DFT results

Within HSE06 ΔSCF on r2SCAN+rVV10 geometries, a surface O atom (bonded to H and 3 Zn; donating an H bond to S; 0.1 Å below the adsorbate-free surface's top heavy atom) beside reacted EtSH (split into C2H5S (on Zn) and H (on O)) on bare wurtzite ZnO(10-10) (coverage 0.75 per nm²) (remark: its lab check passed, but had no case like this; other products may be lower) is found to have an O 1s core-level binding energy (CLBE, from the surface's pre-adsorption vacuum level, aligned to one measured peak) of 536.87 eV and a ΔBE(O 1s) vs. the substrate peak of 1.49 eV.

A surface O atom (bonded to Si, and to In of the adsorbate; accepting an H bond from O; 0.4 Å below the adsorbate-free surface's top heavy atom) beside the adsorbed product of the step O-InMe2* + NH3 → O-InMe(NH2)* + CH4 (earlier: InMe3 binds at O-H and loses Me as CH4) on α-cristobalite SiO2(101) surface with 4.9 single silanol groups per nm² (θ = 0.61 nm⁻²) was studied in PBEsol ΔSCF on r2SCAN+rVV10 geometries (remark: its lab check passed, but had no case like this; the product may have lower forms), where its O 1s core-level binding energy (CLBE, from the surface's pre-adsorption vacuum level, aligned to one measured peak) equals 536.62 eV and its ΔBE(O 1s) vs. the substrate peak equals -1.33 eV.